At the HSE level, triclinic Al₅Ga₃P₄As₄ in P1, #1 (ε_[100] = -4.5%, uniaxial) shows an average DOS within approximately ±0.4 eV of the Fermi level of 0.160 states/eV per atom.
At the GGA-PBEsol level, monoclinic Pd₄In₃Sn₃ in P2/m, #10 shows an average DOS within approximately ±0.4 eV of the Fermi level of 0.381 states/eV per atom and a configurational energy (P2/c ordering taken as zero) of -2.189 meV/atom.
According to mBEEF, monoclinic HfTi₄N in C2/c, #15 has an average DOS within approximately ±0.4 eV of the Fermi level of 0.858 states/eV per atom.
According to SOGGA11, monoclinic Rh₄CoNiAl₆ in C2/m, #12 has an average DOS within approximately ±0.4 eV of the Fermi level of 0.476 states/eV per atom.
At the DFT-LDA level, tetragonal FeIr₆Al in P4/mmm, #123 (two-up, one-down spin sequence) shows an average DOS within approximately ±0.4 eV of the Fermi level of 0.924 states/eV per atom, an electron spin polarization in an energy window around E_F of 5.62 % and a max. atomic spin moment m_s of 1.919 Bohr magnetons.
According to r²SCAN-L, InAl7N2As6 in Pmm2 has an average DOS within approximately ±0.4 eV of the Fermi level of 0.122 states/eV per atom.
At the TM level, monoclinic TiVRh in P2/c, #13 (under 10 GPa) shows an average DOS within approximately ±0.4 eV of the Fermi level of 0.977 states/eV per atom.
According to EV93, Sr3CoZnO6 in R-3c (spins alternating (0001) planes) has an average DOS within approximately ±0.4 eV of the Fermi level of 0.353 states/eV per atom and a max. atomic spin moment m_s of 0.728 Bohr magnetons.
At the GGA-PBEsol level, Mg3HfIr8 in P3m1 (on the lattice of Mg3HfCo8) shows an average DOS within approximately ±0.4 eV of the Fermi level of 0.443 states/eV per atom.
At the r²SCAN+rVV10 level, trigonal Ta₂MnS₂Se₄ in P3m1, #156 (spin polarization neglected) shows an average DOS within approximately ±0.4 eV of the Fermi level of 0.710 states/eV per atom.
According to r²SCAN+rVV10, orthorhombic Ni₂Cu₇Sn₃ in Imm2, #44 has an average DOS within approximately ±0.4 eV of the Fermi level of 0.341 states/eV per atom.
At the HSE level, MnAl6 in Cmcm shows an average DOS within approximately ±0.4 eV of the Fermi level of 0.217 states/eV per atom.
According to GGA-PBEsol, orthorhombic Pb₃ZrTiRuO₉ in Amm2, #38 has an average DOS within approximately ±0.4 eV of the Fermi level of 0.221 states/eV per atom, an electron spin polarization in an energy window around E_F of -28.96 % and a max. atomic spin moment m_s of 1.065 Bohr magnetons.
According to HSE, trigonal Hf₃Ta₂WN₆ in P3m1, #156 has an average DOS within approximately ±0.4 eV of the Fermi level of 0.244 states/eV per atom.
At the DFT-LDA level, cubic V₃Zn in Pm3̄m, #221 (spin polarization neglected) shows an average DOS within approximately ±0.4 eV of the Fermi level of 1.269 states/eV per atom.
According to PBEsol+SOC, cubic GeP₂ in Pa3̄, #205 has an average DOS within approximately ±0.4 eV of the Fermi level of 0.260 states/eV per atom.
At the vdW-DF-cx level, monoclinic La₅Nb₂O₁₂ in C2/m, #12 (remark: doubtful: the cell may not be fully relaxed) shows an average DOS within approximately ±0.4 eV of the Fermi level of 0.111 states/eV per atom.
According to GGA-PBEsol, orthorhombic Sr₃Au₆Zn₃AlGa₂ in F222, #22 (ε_biax = -1.5% in the (010) plane) has an average DOS within approximately ±0.4 eV of the Fermi level of 0.454 states/eV per atom, a strain energy of 1.495 meV/atom and a mean in-plane stress σ_∥ (positive = tensile) of -0.732 GPa.
According to r²SCAN, monoclinic Ti₂Ni₂SiGe in P2₁/m, #11 (under 8 GPa) (remark: doubtful: the average over energy may be far from the value at the Fermi level itself, and can even change the other way) has an average DOS within approximately ±0.4 eV of the Fermi level of 0.449 states/eV per atom.
According to BEEF-vdW, tetragonal FePt₆Cu in I4/mmm, #139 has an average DOS within approximately ±0.4 eV of the Fermi level of 0.985 states/eV per atom and a max. atomic spin moment m_s of 3.121 Bohr magnetons.
At the GGA-PBEsol level, rhombohedral Ga₁₃P₂ in R3̄m, #166 shows an average DOS within approximately ±0.4 eV of the Fermi level of 0.388 states/eV per atom.
At the HSE level, rhombohedral CuNiAl₁₂ in R3̄, #148 shows an average DOS within approximately ±0.4 eV of the Fermi level of 0.312 states/eV per atom.
At the r²SCAN level, orthorhombic NiPdZn₁₀ in Imm2, #44 (ε_[010] = +2.25%, uniaxial) shows an average DOS within approximately ±0.4 eV of the Fermi level of 0.275 states/eV per atom, a strain energy of 2.973 meV/atom and a longitudinal stress in uniaxial tension (+) or compression (−) of 3.262 GPa.
At the GGA-PBEsol level, orthorhombic Nb₁₂InAl₃ in Pmmm, #47 (ε_[010] = -0.75%, uniaxial) shows an average DOS within approximately ±0.4 eV of the Fermi level of 1.208 states/eV per atom, a strain energy of 0.756 meV/atom and a longitudinal stress in uniaxial tension (+) or compression (−) of -1.393 GPa.
At the HSE level, orthorhombic NbPdSi in Pnma, #62 (ε_biax = -2.4% in the (010) plane) (remark: doubtful: the average over energy may be far from the value at the Fermi level itself, and can even change the other way) shows an average DOS within approximately ±0.4 eV of the Fermi level of 0.407 states/eV per atom.
At the r²SCAN level, rhombohedral Al₄Zr₃C₆ in R3̄m, #166 shows an average DOS within approximately ±0.4 eV of the Fermi level of 0.152 states/eV per atom.
At the PBEsol+SOC level, trigonal TiVSn₂S₈ in P3̄m1, #164 shows an average DOS within approximately ±0.4 eV of the Fermi level of 0.331 states/eV per atom, a max. atomic spin moment m_s of 1.178 Bohr magnetons and a maximum absolute m_orb over all atomic sites of 0.016 Bohr magnetons.
At the GGA-PBEsol level, monoclinic Y₆Cu₆InGe₂ in C2/m, #12 (under 5 GPa) shows an average DOS within approximately ±0.4 eV of the Fermi level of 0.633 states/eV per atom.
At the r²SCAN level, monoclinic IrSnTe₄ in C2/m, #12 (P2/m atomic arrangement with 0% mixed pairs) (remark: doubtful: the average over energy may be far from the value at the Fermi level itself, and can even change the other way) shows an average DOS within approximately ±0.4 eV of the Fermi level of 0.464 states/eV per atom.
At the DFT-LDA level, Cu2In in Pnma shows an average DOS within approximately ±0.4 eV of the Fermi level of 0.264 states/eV per atom.
According to GGA-PBEsol, Mg2In3MnS8 in R-3m (at 0.5 GPa) has an average DOS within approximately ±0.4 eV of the Fermi level of 0.174 states/eV per atom, an electron spin polarization in an energy window around E_F of 61.08 % and a max. atomic spin moment m_s of 3.638 Bohr magnetons.
According to GGA-PBEsol, monoclinic Ba₂Ir₃O₈ in C2/m, #12 (ε_biax = -1.2% in the (001) plane) (remark: doubtful: the average over energy may be far from the value at the Fermi level itself, and can even change the other way) has an average DOS within approximately ±0.4 eV of the Fermi level of 0.472 states/eV per atom.